Q: What does r2SCAN+U give for PbLa16Ni7Ir8O48 in P-1?
A: The mass density is 8.45 g/cm3, the formation energy ΔEcp relative to the most competing phases is 24 meV atom⁻¹ and the density of states at the Fermi level is 0.13 per eV per atom.

Task: estimate the r2SCAN+D4 result for Bi7AlGe8Te20 in P3m1.
Answer: mass density 6.86 g/cm3 and formation energy ΔEcp relative to the most competing phases 54 meV atom⁻¹

Task: estimate the r2SCAN meta-GGA result for V16CSe15 in Fmm2.
Answer: mass density 5.89 g/cm3 and cohesion energy 4.71 eV atom⁻¹

Q: What does PBE0 give for Li8TaNb7O24 in R3?
A: The mass density is 5.01 g/cm3.

Q: What does r2SCAN meta-GGA give for LaRuGa2 in Cmcm?
A: The mass density is 7.90 g/cm3, the formation energy ΔEcp relative to the most competing phases is 52 meV atom⁻¹, the cohesion energy is 4.57 eV atom⁻¹ and the density of states at the Fermi level is 0.39 per eV per atom.

Q: What does rev-vdW-DF2 give for ScAsTe4 in Pmn21 (no spin)?
A: The mass density is 5.61 g/cm3 and the density of states at the Fermi level is 0.073 per eV per atom.

Q: What does r2SCAN meta-GGA give for LuScSiO5 in C2/c?
A: The mass density is 5.61 g/cm3, the formation energy ΔEcp relative to the most competing phases is 3 meV atom⁻¹ and the cohesion energy is 7.00 eV atom⁻¹.

Task: estimate the r2SCAN meta-GGA result for α-Zn2V2O7 in C2/c.
Answer: mass density 3.95 g/cm3, formation energy ΔEcp relative to the most competing phases -20 meV atom⁻¹ and cohesion energy 5.17 eV atom⁻¹

Task: estimate the r2SCAN+rVV10 result for hafnon (HfSiO4).
Answer: mass density 7.01 g/cm3, formation energy ΔEcp relative to the most competing phases -52 meV atom⁻¹ and cohesion energy 7.33 eV atom⁻¹
Experiment gives it a density of 7 g/cm³ (tetragonal, 298 K).

Task: estimate the r2SCAN meta-GGA result for UZrC2 in R-3m.
Answer: mass density 10.25 g/cm3, formation energy ΔEcp relative to the most competing phases 10 meV atom⁻¹, cohesion energy 7.23 eV atom⁻¹ and density of states at the Fermi level 0.55 per eV per atom

Q: What does r2SCAN meta-GGA give for YZr in Pbcm?
A: The mass density is 5.25 g/cm3, the formation energy ΔEcp relative to the most competing phases is 64 meV atom⁻¹, the cohesion energy is 4.84 eV atom⁻¹ and the density of states at the Fermi level is 0.89 per eV per atom.

Task: estimate the r2SCAN+rVV10 result for NbSeS in Pnma.
Answer: mass density 5.34 g/cm3, formation energy ΔEcp relative to the most competing phases 12 meV atom⁻¹, cohesion energy 5.30 eV atom⁻¹ and density of states at the Fermi level 0.40 per eV per atom

Task: estimate the r2SCAN+rVV10 result for Cu16Cd8Sn7SiTe32 in I-42m.
Answer: mass density 6.03 g/cm3, formation energy ΔEcp relative to the most competing phases 14 meV atom⁻¹ and cohesion energy 3.12 eV atom⁻¹

Q: What does r2SCAN meta-GGA give for BaZnGeSe4 in Ama2?
A: The mass density is 4.78 g/cm3, the formation energy ΔEcp relative to the most competing phases is -3 meV atom⁻¹ and the cohesion energy is 3.62 eV atom⁻¹.
Experimentally, it has a density of 4.897 g/cm³ (orthorhombic, from X-ray cell).

Q: What does r2SCAN meta-GGA give for MgIr6Al5 in Immm?
A: The mass density is 13.43 g/cm3, the formation energy ΔEcp relative to the most competing phases is -16 meV atom⁻¹, the cohesion energy is 6.19 eV atom⁻¹ and the density of states at the Fermi level is 0.10 per eV per atom.

Task: estimate the r2SCAN meta-GGA result for Ta6V3Ni3C2 in Imm2.
Answer: mass density 12.65 g/cm3, formation energy ΔEcp relative to the most competing phases -3 meV atom⁻¹, cohesion energy 6.93 eV atom⁻¹ and density of states at the Fermi level 0.71 per eV per atom

Task: estimate the r2SCAN meta-GGA result for Sc3S4 in C2/m.
Answer: mass density 3.10 g/cm3, formation energy ΔEcp relative to the most competing phases -12 meV atom⁻¹, cohesion energy 5.62 eV atom⁻¹ and density of states at the Fermi level 0.30 per eV per atom

Q: What does r2SCAN meta-GGA give for SnP4O12 in Pbcn?
A: The mass density is 3.02 g/cm3, the formation energy ΔEcp relative to the most competing phases is 19 meV atom⁻¹ and the cohesion energy is 5.16 eV atom⁻¹.

Q: What does r2SCAN meta-GGA give for Ba2SrSc2O6 in I4/mmm?
A: The mass density is 5.18 g/cm3, the formation energy ΔEcp relative to the most competing phases is -5 meV atom⁻¹ and the cohesion energy is 6.16 eV atom⁻¹.

Task: estimate the r2SCAN meta-GGA result for CaZn2F6 in Pbcn.
Answer: mass density 4.33 g/cm3, formation energy ΔEcp relative to the most competing phases 10 meV atom⁻¹ and cohesion energy 4.28 eV atom⁻¹

Task: estimate the r2SCAN+rVV10 result for Co2TaTe2 in Pbam.
Answer: mass density 9.39 g/cm3, formation energy ΔEcp relative to the most competing phases 59 meV atom⁻¹, cohesion energy 4.92 eV atom⁻¹ and density of states at the Fermi level 0.43 per eV per atom

Task: estimate the r2SCAN+rVV10 result for Ge3TeSe2 in Cmc21.
Answer: mass density 5.47 g/cm3, formation energy ΔEcp relative to the most competing phases 7 meV atom⁻¹ and cohesion energy 3.53 eV atom⁻¹

Q: What does r2SCAN meta-GGA give for Cu2HgSiSe3S in Cm?
A: The mass density is 5.99 g/cm3, the formation energy ΔEcp relative to the most competing phases is 11 meV atom⁻¹ and the cohesion energy is 3.32 eV atom⁻¹.

Task: estimate the MS2 result for Pt6CuSn in Fm-3m.
Answer: mass density 18.57 g/cm3 and density of states at the Fermi level 0.84 per eV per atom